DFT results

DFT-r2SCAN predicts that PbGeF6 (space group R-3) has a shortest Ge–F bond length of 1.80 Å and a shortest Pb–F bond length of 2.49 Å. DFT-r2SCAN predicts that Ag2PdF7 (space group C2/c) has a net magnetic moment μ of 0.10 μ_B/atom. DFT-r2SCAN predicts that Hf3MgN (space group Cmcm, no. 63) has an interband imaginary permittivity ε″ at 3 eV of 12 and an interband imaginary permittivity ε″ at 5 eV of 6.1. r²SCAN+rVV10 gives W2AgO2F9 (space group P2/c, no. 13) a ΔHf of -2.59 eV atom⁻¹.